Computed values

| Compound | Space group | Case | Method | Remark | Result |
|---|---|---|---|---|---|
| clean TiN(100) surface | - | full inhibitor layer of methoxytrimethylsilane (bound by SiMe3(OMe) → SiC4H11O* + ½ H2), 1.78 nm² cell, 2.2 molecules per nm² | optB88-vdW//r2SCAN+rVV10 | r2SCAN+rVV10 missed its lab check on layers' densities and losses; its electronic state is in doubt; this layer may not form | average reaction energy per molecule -0.94 eV; energy change on re-adsorption of the most loosely bound inhibitor molecule -1.09 eV |
| ionizing electron–Mo(C2H4)(CO)3 collision in the gas phase that yields the Mo(CO)3 cation, a neutral C2H4 fragment and 2 free electrons | - | - | r2SCAN-D4//ωB97X-D3(BJ) | not checked against measurements | thermochemical threshold Eth(0 K) 9.55 eV |
| Ta2Se8I | I422 | r2SCAN structure | HSE06 | without dispersion, so weakly bound layers or chains may lie too far apart; this method found a gap on its coarse mesh, which may be false | (ρ₀λ)_a, constant mean free path 3990 ×10⁻¹⁶ Ω m²; resistivity–mean free path product for transport along c, constant-λ approximation 40.3 ×10⁻¹⁶ Ω m²; ρ0λ from the directionally averaged conductivity in the constant-mean-free-path approximation 119 ×10⁻¹⁶ Ω m² |
| α-quartz SiO2 | P3221 | P substituting for Si paired with P substituting for Si, charge +1, spin 1/2, about C1 symmetry, nucleus: O with 1 P at 1.60 Å and 1 Si at 1.64 Å, 1.6 Å from the atom with the most spin | r2SCAN on HSE06 geometries | this charge is never the stable one; in a test radical the isotropic part was over 25% off the all-electron value | a_iso(¹⁷O) -113 MHz; b(¹⁷O) in A∥ = a + 2b -26.7 MHz |
| amorphous InGaZnO4 with a low mass density of 5.24 g cm⁻³ | - | Zn atom (bonded to 4 O; 3.68 Å from the defect) at interstitial H (charge -1; as H on metal; nearest metals In at 1.8 Å, In at 2.8 Å, Ga at 3.0 Å, Zn at 3.2 Å and In at 3.3 Å) | HSE06 on r2SCAN geometries | such values missed their lab check; a learned potential made the glass; usually not the lowest form at this charge; includes a lasting rearrangement of the glass | ⁶⁷Zn quadrupole coupling constant (C_Q) -19.9 MHz |
| hydroxylated (-111) face of monoclinic-phase HfO2 bearing 2.3 terminal and 2.3 bridging OH groups per square nanometer | - | surface Hf atom (bonded to 6 O, and to O of the adsorbate; 1.5 Å below the adsorbate-free surface's top heavy atom) beside the adsorbed product of the step O-H* + Hf(MeCp)2Me(OMe) → O-Hf(MeCp)2(OMe)* + CH4, coverage 0.76 per nm² | r2SCAN on r2SCAN+rVV10 geometries | the product may have lower forms | Bader charge on Hf in the ground state 2.69 e; q_Bader(Hf) with the core hole (hole charge included) 2.83 e |
| Hf0.5Zr0.5O2, tetragonal, S.G. P42/nmc, 12.5% of cation sites occupied by Ti | - | clamped to the polar phase's (111) plane at 0% biaxial strain, in its own lowest orientation, one quasi-random Hf14Zr14Ti4O64 cell | LDA | not checked against measurements; the tetragonal cell is distorted, and is tetragonal only on average | ε∞ (mean) 5.54 |
| the aqueous equilibrium [WO2(C3H3O4)(OH)(H2O)] ⇌ [WO2(C3H2O4)(OH)(H2O)]⁻ + H⁺ | - | ligand, in any protonation state: malonate | ωB97M-V/SMD//B3LYP-D4 with 12 explicit outer waters | this method missed its lab check; the method's mean absolute error on like measurements is 1.6 log units | acid ionization constant (pK_a) at 25 °C -1.3; standard free energy of reaction (ΔG°_r, 25 °C) -7.2 kJ mol⁻¹ |
| MoSi2(112) surface reaction SiH2I2* → SiHI2* + H* (tetragonal structure, Si-terminated slab, 16.9 at./nm² of preadsorbed Si) | - | 1.24 nm² cell | rev-vdW-DF2 | this method missed its lab check on clean surfaces' barriers; the layer has a lower arrangement that the search missed; the surface itself rearranges; counts from the reactant's rearranged layer; a lower path, on which other bonds change too, may exist; the clean surface was searched harder than the layer | ΔΔE_TS (covered − clean, each vs. gas phase) -0.01 eV |
| ScAl7N8 | Cm | Ta substituting for Sc, an ordered alloy | HSE06 | spin-orbit coupling matters here, and is left out; less sure for a partly filled d or f shell; the host's gap may be too narrow | charge-state transition level (1+/2+) referenced to the VBM 3.66 eV; charge-state transition level (1+/2+) under the CBM 1.72 eV; charge-state transition level (0/1+) referenced to the VBM 4.27 eV; charge-state transition level (0/1+) under the CBM 1.11 eV; charge-state transition level (1−/0) referenced to the VBM 5.15 eV; charge-state transition level (1−/0) under the CBM 0.23 eV |
| W | Im-3m | vacancy-assisted Ru migration, on W's site, paired with a vacancy of W | optB86b-vdW on r2SCAN geometries | not checked against measurements | activation energy for migration in three dimensions 1.64 eV; peak energy of the highest impurity–vacancy exchange step, measured from the most strongly bound impurity–vacancy pair 1.17 eV; impurity–vacancy binding energy (positive if attractive) 0.49 eV |
| gas-phase reaction Si(NMe2)3(hmds) → Si(NMe2)3 + hmds | - | hmds: bis(trimethylsilyl)amido | a collision-limit estimate on ωB97M(2)//PBE0-D3(BJ) | not checked against measurements | upper limit of log10 k∞ (k∞ in s⁻¹) at 200 °C -29.8; upper limit of log10 k∞ (k∞ in s⁻¹) at 300 °C -20.6; upper limit of log10 k∞ (k∞ in s⁻¹) at 400 °C -14.1 |